Simulation summary

amorphous Ga-Zn oxide (Ga:Zn = 2:1), O atom (bonded to 3 Ga; 2.97 Å from the defect) at an O vacancy (charge +2; the missing O was bonded to 3 Ga; nearest metals Ga at 2.1 Å, Ga at 2.1 Å, Ga at 2.6 Å, Ga at 2.8 Å and Zn at 2.9 Å)
functional: LAK on r2SCAN geometries
remark: such values missed their lab check; a learned potential made the glass
¹⁷O NMR quadrupolar coupling parameter C_Q: 5.44 MHz

amorphous Ga-Zn-O with Ga:Zn = 5:1, O atom (bonded to 3 Ga at 1.80 to 2.12 Å), defect-free, quenched sample 7
functional: HSE06 on r2SCAN geometries
remark: such values missed their lab check; a learned potential made the glass
¹⁷O NMR quadrupolar coupling parameter C_Q: 4.99 MHz

amorphous In-Zn-O with In:Zn = 1:2, O atom (bonded to 5 Zn at 2.05 to 2.36 Å), defect-free, quenched sample 3
functional: r2SCAN
remark: such values missed their lab check; a learned potential made the glass
¹⁷O NMR quadrupolar coupling parameter C_Q: -2.75 MHz
quadrupole asymmetry parameter η: 0.89

amorphous In-Ga-O with In:Ga = 1:1, O atom (bonded to 2 In and 1 Ga at 1.82 to 2.13 Å), defect-free, quenched sample 5
functional: HSE06 on r2SCAN geometries
remark: such values missed their lab check; a learned potential made the glass
¹⁷O NMR quadrupolar coupling parameter C_Q: 5.13 MHz

amorphous In-Ga-Zn oxide (In:Ga:Zn = 3:2:1), O atom (bonded to 1 In and 2 Ga at 1.91 to 2.29 Å), defect-free, quenched sample 4
functional: HSE06 on r2SCAN geometries
remark: such values missed their lab check; a learned potential made the glass; the sign means little, as η is near 1
¹⁷O NMR quadrupolar coupling parameter C_Q: 4.64 MHz

amorphous multicomponent oxide with In, Ga and Zn cations in a mole ratio of 3:1:1, O atom (bonded to 3 In; 2.87 Å from the defect) at an O vacancy holding two H (charge 0; as two H on metals; the missing O was bonded to 1 In and 2 Ga; nearest metals Ga at 2.0 Å, Ga at 2.2 Å, In at 2.7 Å, In at 3.4 Å and In at 3.6 Å)
functional: r2SCAN
remark: such values missed their lab check; a learned potential made the glass
¹⁷O NMR quadrupolar coupling parameter C_Q: 3.56 MHz
quadrupole asymmetry parameter η: 0.74

amorphous Ga-Zn oxide (Ga:Zn = 1:2), O atom (bonded to 2 Ga and 2 Zn at 1.94 to 2.05 Å), defect-free, quenched sample 5
functional: HSE06 on r2SCAN geometries
remark: such values missed their lab check; a learned potential made the glass
¹⁷O NMR quadrupolar coupling parameter C_Q: 3.14 MHz

amorphous multicomponent oxide with In, Ga and Zn cations in a mole ratio of 1:4:1, O atom (bonded to 3 Ga at 1.86 to 1.99 Å), defect-free, quenched sample 7
functional: HSE06 on r2SCAN geometries
remark: such values missed their lab check; a learned potential made the glass
¹⁷O NMR quadrupolar coupling parameter C_Q: 6.17 MHz

amorphous In-Ga-O with In:Ga = 1:5, O atom (bonded to 1 In and 2 Ga; 2.88 Å from the defect) at an O vacancy holding one H (charge +1; as H on metal; the missing O was bonded to 3 Ga; nearest metals Ga at 1.9 Å, Ga at 2.1 Å, Ga at 2.4 Å, Ga at 3.4 Å and Ga at 3.6 Å)
functional: HSE06 on r2SCAN geometries
remark: such values missed their lab check; a learned potential made the glass; includes a lasting rearrangement of the glass
¹⁷O NMR quadrupolar coupling parameter C_Q: 6.53 MHz

amorphous In-Ga-O with In:Ga = 1:2, O atom (bonded to 1 In and 2 Ga; 2.92 Å from the defect) at an O vacancy holding one H (charge -1; as H on metal; the missing O was bonded to 1 In and 2 Ga; nearest metals Ga at 1.6 Å, In at 1.7 Å, Ga at 2.1 Å, Ga at 3.2 Å and Ga at 3.8 Å)
functional: HSE06 on r2SCAN geometries
remark: such values missed their lab check; a learned potential made the glass; metals trap two of the electrons, and in HSE06 such forms are almost never as stable as charge +1
¹⁷O NMR quadrupolar coupling parameter C_Q: -3.72 MHz

a-InGaZnO4 (cooling rate 3 K/ps), O atom (of a hydroxyl; neighbours Ga at 1.95 Å (which has 5 O), In at 2.12 Å (6 O); H at 0.982 Å; 0.98 Å from the defect) at interstitial H (charge +1; as a hydroxyl; nearest metals Ga at 2.3 Å, Ga at 2.6 Å, In at 2.8 Å, Zn at 2.9 Å and In at 3.0 Å)
functional: LAK on r2SCAN geometries
remark: such values missed their lab check; a learned potential made the glass; includes a lasting rearrangement of the glass; the sign means little, as η is near 1
¹⁷O NMR quadrupolar coupling parameter C_Q: -5.70 MHz
quadrupole asymmetry parameter η: 0.91

amorphous multicomponent oxide with In, Ga and Zn cations in a mole ratio of 2:1:3, O atom (bonded to 1 In, 1 Ga and 1 Zn at 1.84 to 2.12 Å), defect-free, quenched sample 7
functional: r2SCAN
remark: such values missed their lab check; a learned potential made the glass
¹⁷O NMR quadrupolar coupling parameter C_Q: 4.85 MHz
quadrupole asymmetry parameter η: 0.63

amorphous Ga-Zn oxide (Ga:Zn = 1:1), O atom (bonded to 1 Ga and 2 Zn; 3.32 Å from the defect) at an O vacancy holding one H (charge -1; as H on metal; the missing O was bonded to 1 Ga and 3 Zn; nearest metals Ga at 1.8 Å, Zn at 2.6 Å, Zn at 2.6 Å, Zn at 2.7 Å and Ga at 2.8 Å)
functional: r2SCAN
remark: such values missed their lab check; a learned potential made the glass; metals trap two of the electrons; includes a lasting rearrangement of the glass
¹⁷O NMR quadrupolar coupling parameter C_Q: 4.90 MHz
quadrupole asymmetry parameter η: 0.43

amorphous In-Ga-Zn oxide (In:Ga:Zn = 1:2:1), O atom (of a hydroxyl; neighbours Ga at 1.87 Å (which has 4 O), Zn at 2.10 Å (5 O); H at 0.985 Å; 0.98 Å from the defect) at interstitial H (charge +1; as a hydroxyl; nearest metals Ga at 2.4 Å, Ga at 2.8 Å, Ga at 2.8 Å, Zn at 2.8 Å and Ga at 2.9 Å)
functional: HSE06 on r2SCAN geometries
remark: such values missed their lab check; a learned potential made the glass; includes a lasting rearrangement of the glass; the sign means little, as η is near 1
¹⁷O NMR quadrupolar coupling parameter C_Q: 5.57 MHz
quadrupole asymmetry parameter η: 0.81

amorphous multicomponent oxide with In, Ga and Zn cations in a mole ratio of 4:1:1, O atom (bonded to 2 In and 1 Ga; to 3 In and 1 Ga without the defect; 3.28 Å from the defect) at interstitial H (charge -1; as H on metal; nearest metals In at 1.8 Å, In at 2.1 Å, Zn at 3.0 Å, In at 3.1 Å and In at 3.4 Å)
functional: HSE06 on r2SCAN geometries
remark: such values missed their lab check; a learned potential made the glass; usually not the lowest form at this charge
¹⁷O NMR quadrupolar coupling parameter C_Q: 4.03 MHz

amorphous multicomponent oxide with In, Ga and Zn cations in a mole ratio of 1:1:2, O atom (bonded to 2 In and 2 Zn; 3.24 Å from the defect) at an O vacancy (charge +2; the missing O was bonded to 2 In and 2 Zn; nearest metals Zn at 2.3 Å, In at 2.3 Å, In at 2.4 Å, Zn at 2.9 Å and Zn at 3.2 Å)
functional: LAK on r2SCAN geometries
remark: such values missed their lab check; a learned potential made the glass; includes a lasting rearrangement of the glass; the sign means little, as η is near 1
¹⁷O NMR quadrupolar coupling parameter C_Q: 1.90 MHz